DFT results

amorphous GaZnO_x (Ga/Zn = 1/2), Zn atom (bonded to 4 O; 3.74 Å from the defect) at interstitial H (charge +1; as a hydroxyl; nearest metals Zn at 2.5 Å, Zn at 2.7 Å, Zn at 2.8 Å, Ga at 2.8 Å and Ga at 3.1 Å) | HSE06 on r2SCAN geometries (remark: such values missed their lab check; a learned potential made the glass; includes a lasting rearrangement of the glass) | C_Q(⁶⁷Zn) 22.9 MHz
amorphous InGaZnO_x (In/Ga/Zn molar ratio 2/1/1), Zn atom (bonded to 4 O; 3.57 Å from the defect) at an O vacancy holding one H (charge +1; as H on metal; the missing O was bonded to 1 In and 2 Ga; nearest metals In at 1.9 Å, Ga at 2.4 Å, Ga at 2.7 Å, Zn at 3.2 Å and Zn at 3.3 Å) | r²SCAN (remark: such values missed their lab check; a learned potential made the glass; the sign means little, as η is near 1) | C_Q(⁶⁷Zn) -21.0 MHz | EFG asymmetry parameter η 0.90
reduced-density amorphous InGaZnO₄ (ρ = 5.53 g cm⁻³), Zn atom (bonded to 4 O; 3.37 Å from the defect) at interstitial H (charge +1; as a hydroxyl; nearest metals Zn at 2.3 Å, Ga at 2.4 Å, Zn at 2.8 Å, Zn at 2.9 Å and Zn at 3.1 Å) | r²SCAN (remark: such values missed their lab check; a learned potential made the glass) | C_Q(⁶⁷Zn) 46.0 MHz | EFG asymmetry parameter η 0.22
amorphous GaZnO_x (Ga/Zn = 1/5), Zn atom (bonded to 4 O; 3.41 Å from the defect) at interstitial H (charge -1; as a hydroxyl; nearest metals Zn at 2.4 Å, Zn at 2.4 Å, Zn at 2.6 Å, Zn at 2.6 Å and Zn at 3.3 Å) | HSE06 on r2SCAN geometries (remark: such values missed their lab check; a learned potential made the glass; it may ionize in a larger cell; metals trap two of the electrons, and in HSE06 such forms are almost never as stable as charge +1; includes a lasting rearrangement of the glass) | C_Q(⁶⁷Zn) 30.3 MHz
amorphous In-Ga-Zn oxide (In:Ga:Zn = 10:1:1), Zn atom (bonded to 5 O at 1.99 to 2.09 Å), defect-free, quenched sample 4 | r2SCAN with semicore states (remark: such values missed their lab check; a learned potential made the glass) | C_Q(⁶⁷Zn) 21.6 MHz
amorphous In-Ga-Zn oxide (In:Ga:Zn = 5:1:3), Zn atom (bonded to 4 O; 2.98 Å from the defect) at an O vacancy (charge +2; the missing O was bonded to 2 In and 2 Zn; nearest metals In at 2.4 Å, Zn at 2.5 Å, Zn at 2.5 Å, In at 2.7 Å and Zn at 3.0 Å) | LAK on r2SCAN geometries (remark: such values missed their lab check; a learned potential made the glass) | C_Q(⁶⁷Zn) 15.6 MHz
amorphous InGaZnO_x (In/Ga/Zn molar ratio 4/2/3), Zn atom (bonded to 4 O at 1.92 to 2.06 Å), pristine, quenched model 5 | r2SCAN with semicore states (remark: such values missed their lab check; a learned potential made the glass) | C_Q(⁶⁷Zn) 21.1 MHz
amorphous InGaZnO_x (In/Ga/Zn molar ratio 2/1/3), Zn atom (bonded to 4 O at 1.90 to 2.02 Å), pristine, quenched model 2 | HSE06 on r2SCAN geometries (remark: such values missed their lab check; a learned potential made the glass) | C_Q(⁶⁷Zn) -23.0 MHz
amorphous In-Ga-Zn oxide (In:Ga:Zn = 1:4:1), Zn atom (bonded to 4 O and 1 H; to 4 O without the defect; 1.71 Å from the defect) at interstitial H (charge -1; as H on metal; nearest metals Ga at 1.5 Å, Zn at 1.7 Å, Ga at 2.9 Å, Ga at 3.3 Å and Ga at 3.4 Å) | LAK on r2SCAN geometries (remark: such values missed their lab check; a learned potential made the glass; usually not the lowest form at this charge) | C_Q(⁶⁷Zn) 8.1 MHz
amorphous InGaZnO_x (In/Ga/Zn molar ratio 1/1/4), Zn atom (bonded to 3 O; to 4 O without the defect; 1.48 Å from the defect) at an O vacancy (charge 0; the missing O was bonded to 4 Zn; nearest metals Zn at 1.5 Å, Zn at 1.8 Å, Zn at 1.9 Å, Zn at 3.2 Å and Zn at 3.3 Å) | r²SCAN (remark: such values missed their lab check; a learned potential made the glass) | C_Q(⁶⁷Zn) 11.4 MHz | EFG asymmetry parameter η 0.67
amorphous In-Zn oxide (In:Zn = 1:1), Zn atom (bonded to 5 O; 3.93 Å from the defect) at an O vacancy (charge +2; the missing O was bonded to 1 In and 3 Zn; nearest metals Zn at 1.9 Å, In at 2.1 Å, Zn at 2.2 Å, Zn at 3.1 Å and Zn at 3.2 Å) | LAK on r2SCAN geometries (remark: such values missed their lab check; a learned potential made the glass) | C_Q(⁶⁷Zn) 21.6 MHz
amorphous In-Ga-Zn oxide (In:Ga:Zn = 5:1:6), Zn atom (bonded to 4 O; to 5 O without the defect; 3.67 Å from the defect) at an O vacancy (charge 0; the missing O was bonded to 1 In, 1 Ga and 2 Zn; nearest metals Ga at 1.5 Å, In at 2.0 Å, Zn at 2.1 Å, Zn at 2.8 Å and Zn at 2.9 Å) | HSE06 on r2SCAN geometries (remark: such values missed their lab check; a learned potential made the glass) | C_Q(⁶⁷Zn) 18.6 MHz
amorphous InGaZnO_x (In/Ga/Zn molar ratio 3/1/1), Zn atom (bonded to 3 O; to 4 O without the defect; 3.14 Å from the defect) at interstitial H (charge -1; as a hydroxyl; nearest metals In at 2.7 Å, In at 2.8 Å, In at 2.9 Å, In at 3.0 Å and Zn at 3.1 Å) | r²SCAN (remark: such values missed their lab check; a learned potential made the glass; metals trap two of the electrons, and in HSE06 such forms are almost never as stable as charge +1; includes a lasting rearrangement of the glass) | C_Q(⁶⁷Zn) 27.4 MHz | EFG asymmetry parameter η 0.27
amorphous In-Ga-Zn oxide (In:Ga:Zn = 1:3:6), Zn atom (bonded to 4 O at 1.97 to 2.03 Å), defect-free, quenched sample 3 | LAK on r2SCAN geometries (remark: such values missed their lab check; a learned potential made the glass) | C_Q(⁶⁷Zn) 17.1 MHz
amorphous InZnO_x (In/Zn = 1/5), Zn atom (bonded to 4 O; 2.58 Å from the defect) at interstitial H (charge -1; as a hydroxyl; nearest metals Zn at 2.4 Å, Zn at 2.4 Å, Zn at 2.6 Å, Zn at 2.8 Å and Zn at 2.9 Å) | r²SCAN (remark: such values missed their lab check; a learned potential made the glass; it may ionize in a larger cell; metals trap two of the electrons, and in HSE06 such forms are almost never as stable as charge +1; includes a lasting rearrangement of the glass) | C_Q(⁶⁷Zn) 24.9 MHz | EFG asymmetry parameter η 0.62
amorphous InGaZnO_x (In/Ga/Zn molar ratio 1/1/2), Zn atom (bonded to 4 O; 2.87 Å from the defect) at an O vacancy holding one H (charge -1; as H on metal; the missing O was bonded to 1 In and 2 Zn; nearest metals Zn at 1.9 Å, Zn at 2.3 Å, Zn at 2.9 Å, In at 2.9 Å and Zn at 3.3 Å) | HSE06 on r2SCAN geometries (remark: such values missed their lab check; a learned potential made the glass; it may ionize in a larger cell; metals trap two of the electrons, and in HSE06 such forms are almost never as stable as charge +1; includes a lasting rearrangement of the glass) | C_Q(⁶⁷Zn) -12.2 MHz
amorphous GaZnO_x (Ga/Zn = 2/1), Zn atom (bonded to 3 O and 1 H; to 4 O without the defect; 1.80 Å from the defect) at interstitial H (charge -1; as H on metal; nearest metals Ga at 1.6 Å, Zn at 1.8 Å, Ga at 2.9 Å, Ga at 3.2 Å and Zn at 3.2 Å) | LAK on r2SCAN geometries (remark: such values missed their lab check; a learned potential made the glass; usually not the lowest form at this charge; includes a lasting rearrangement of the glass; the sign means little, as η is near 1) | C_Q(⁶⁷Zn) -24.2 MHz
amorphous InZnO_x (In/Zn = 1/3), Zn atom (bonded to 4 O at 1.92 to 2.06 Å), pristine, quenched model 1 | r2SCAN with semicore states (remark: such values missed their lab check; a learned potential made the glass) | C_Q(⁶⁷Zn) 15.5 MHz
amorphous In-Ga-Zn oxide (In:Ga:Zn = 1:3:2), Zn atom (bonded to 3 O; to 4 O without the defect; 3.90 Å from the defect) at an O vacancy holding one H (charge +1; as H on metal; the missing O was bonded to 1 In, 1 Ga and 2 Zn; nearest metals Ga at 1.8 Å, Zn at 1.9 Å, In at 2.4 Å, Zn at 2.6 Å and Ga at 3.6 Å) | HSE06 on r2SCAN geometries (remark: such values missed their lab check; a learned potential made the glass) | C_Q(⁶⁷Zn) 53.8 MHz
amorphous InGaZnO_x (In/Ga/Zn molar ratio 4/1/1), Zn atom (bonded to 4 O at 1.89 to 2.06 Å), pristine, quenched model 3 | r2SCAN with semicore states (remark: such values missed their lab check; a learned potential made the glass) | C_Q(⁶⁷Zn) -22.6 MHz
amorphous InGaZnO_x (In/Ga/Zn molar ratio 2/1/2), Zn atom (bonded to 5 O; to 4 O without the defect; 2.62 Å from the defect) at interstitial H (charge -1; as a hydroxyl; nearest metals Ga at 2.4 Å, Zn at 2.4 Å, Zn at 2.6 Å, Zn at 2.7 Å and Zn at 2.9 Å) | r²SCAN (remark: such values missed their lab check; a learned potential made the glass; metals trap two of the electrons, and in HSE06 such forms are almost never as stable as charge +1; includes a lasting rearrangement of the glass) | C_Q(⁶⁷Zn) 21.8 MHz | EFG asymmetry parameter η 0.49
amorphous InGaZnO_x (In/Ga/Zn molar ratio 3/1/2), Zn atom (neighbours O at 1.85, 1.94, 1.99 and 2.28 Å; nearest metal Zn at 2.78 Å; 2.86 Å from the defect) at an O vacancy (charge +2; the missing O was bonded to 1 In, 1 Ga and 2 Zn; nearest metals Zn at 2.6 Å, Zn at 2.9 Å, Ga at 3.1 Å, In at 3.1 Å and In at 3.4 Å) | LAK on r2SCAN geometries (remark: such values missed their lab check; a learned potential made the glass; includes a lasting rearrangement of the glass) | C_Q(⁶⁷Zn) 40.3 MHz | EFG asymmetry parameter η 0.72
amorphous GaZnO_x (Ga/Zn = 5/1), Zn atom (bonded to 3 O; to 4 O without the defect; 3.18 Å from the defect) at interstitial H (charge -1; as a hydroxyl; nearest metals Ga at 2.5 Å, Ga at 2.6 Å, Ga at 2.6 Å, Ga at 2.7 Å and Ga at 2.8 Å) | HSE06 on r2SCAN geometries (remark: such values missed their lab check; a learned potential made the glass; metals trap two of the electrons, and in HSE06 such forms are almost never as stable as charge +1) | C_Q(⁶⁷Zn) 46.1 MHz
amorphous In-Ga-Zn oxide (In:Ga:Zn = 2:3:1), Zn atom (bonded to 4 O; 2.89 Å from the defect) at an O vacancy (charge +2; the missing O was bonded to 1 In, 1 Ga and 1 Zn; nearest metals In at 2.8 Å, Zn at 2.9 Å, Ga at 3.1 Å, In at 3.3 Å and Ga at 3.5 Å) | HSE06 on r2SCAN geometries (remark: such values missed their lab check; a learned potential made the glass; includes a lasting rearrangement of the glass) | C_Q(⁶⁷Zn) 32.9 MHz
amorphous In-Zn oxide (In:Zn = 1:2), Zn atom (bonded to 5 O; 2.98 Å from the defect) at interstitial H (charge +1; as a hydroxyl; nearest metals Zn at 2.5 Å, Zn at 2.6 Å, In at 2.6 Å, In at 2.6 Å and Zn at 2.8 Å) | HSE06 on r2SCAN geometries (remark: such values missed their lab check; a learned potential made the glass) | C_Q(⁶⁷Zn) -16.5 MHz
amorphous Ga-Zn oxide (Ga:Zn = 1:1), Zn atom (bonded to 4 O; 3.98 Å from the defect) at interstitial H (charge -1; as H on metal; nearest metals Zn at 1.7 Å, Zn at 1.9 Å, Ga at 2.4 Å, Ga at 3.2 Å and Zn at 3.3 Å) | LAK on r2SCAN geometries (remark: such values missed their lab check; a learned potential made the glass; usually not the lowest form at this charge) | C_Q(⁶⁷Zn) 5.4 MHz